Task: estimate the DFT (r2SCAN) result for La2RhIrAs2O2 (space group P-4m2).
Answer: N_2p(EF) of O in states/(eV·O atom) 0.033

Q: What does r2SCAN+U give for synchysite-(Ce) (CaCe(CO3)2F)?
A: The net spin moment is 0.09 μB/atom.

Q: What does DFT (r2SCAN) give for Ni2Rh4Zn (space group C2/m)?
A: The first-neighbor distance r(Ni–Rh) is 2.56 angstrom and the first-neighbor distance r(Rh–Zn) is 2.64 angstrom.

Task: estimate the r2SCAN+U result for rhombohedral SrNi2(PO4)2 (space group R-3).
Answer: average Bader charge of Sr 1.72 e, average Bader charge of Ni 1.39 e, average Bader charge of P 3.85 e and average Bader charge of O -1.53 e

Task: estimate the DFT (r2SCAN) result for monoclinic ScOsO4 (space group P2_1/c).
Answer: mean Os spin magnetic moment including the spin polarization it induces 2.51 μB

Q: What does DFT (r2SCAN) give for Zr6CuIn2 (space group P-62m)?
A: The 5p-projected electron count per In site in the occupied bands is 2.5 and the band center ε_5p − EF of occupied In states is -1.98 eV.

Task: estimate the r2SCAN+rVV10 result for InSb3S6 (space group P21/m).
Answer: principal EFG component Vzz at the In site 17.2 ×10²¹ V/m², η of the EFG at In 0.46, absolute value of the nuclear quadrupole coupling constant of indium 322 MHz and highest NQR transition frequency for In 52.7 MHz

Task: estimate the DFT (r2SCAN) result for hexagonal Y4TeS3 (space group P6_3/mmc).
Answer: principal EFG component Vzz at the Te site 11.4 ×10²¹ V/m² and η of the EFG at Te 0.00

Task: estimate the hybrid DFT (HSE06) result for trigonal LaCrIrO6 (space group P-31c).
Answer: computed band gap 1.28 eV

Q: What does DFT (r2SCAN) give for rhombohedral Ce3N4 (space group R-3m)?
A: The conduction-band density-of-states effective mass is 19 m0, the effective DOS Nc (T = 300 K) is 2.1e+21 cm^-3, the spacing of the two lowest CBs is 0.04 eV, the effective mass of holes is 1.5 m0, the effective hole mass for density of states calculations is 4.5 m0 and the hole effective density of states (Nv) at 300 K is 2.4e+20 cm^-3.

Task: estimate the DFT (r2SCAN) result for tetragonal KNaNdNbO5 (space group P4/nmm).
Answer: principal EFG component Vzz at the K site 1.84 ×10²¹ V/m², η of the EFG at K 0.00, absolute value of the nuclear quadrupole coupling constant of potassium 2.68 MHz, highest NQR transition frequency for K 1.34 MHz, principal EFG component Vzz at the Na site 0.71 ×10²¹ V/m² and η of the EFG at Na 0.00

Q: What does DFT (r2SCAN) give for TaAlGe (space group F222)?
A: The spectral position of the reflectivity minimum is 410 nm and the reflectance R(λ_dip) is 40 %.

Task: estimate the DFT (r2SCAN) result for rhombohedral CoHf3Se6 (space group R-3).
Answer: 3d-projected electron count per Co site in the occupied bands 7.8, band center ε_3d − EF of occupied Co states -2.15 eV, 5d-projected electron count per Hf site in the occupied bands 2.8, 4p-projected electron count per Se site in the occupied bands 4.5 and band center ε_4p − EF of occupied Se states -4.12 eV

Q: What does DFT (r2SCAN) give for tetragonal YPt6Cu (space group P4/mmm)?
A: The ωp is 4.90 eV, the rms band velocity at the Fermi level is 3.81 ×10⁵ m/s, the λ × ρ0 is 8.61 ×10⁻¹⁶ Ω m², the smallest principal plasma frequency is 4.62 eV, the ωp,max is 5.03 eV and the product of bulk resistivity and mean free path (ρ0λ) along the optimal axis is 8.34 ×10⁻¹⁶ Ω m².

Q: What does r2SCAN+rVV10 give for monoclinic Ba4SnTeBr2 (space group P2/m)?
A: The density of states at the Fermi level is 0.17 per eV per atom.

Task: estimate the r2SCAN+rVV10 result for triclinic C9H9FN2O (space group P-1).
Answer: conduction-band density-of-states effective mass 5.4 m0, effective DOS Nc (T = 300 K) 3.2e+20 cm^-3, spacing of the two lowest CBs 0.26 eV, effective mass of holes 7.4 m0, effective hole mass for density of states calculations 9.6 m0 and hole effective density of states (Nv) at 300 K 7.4e+20 cm^-3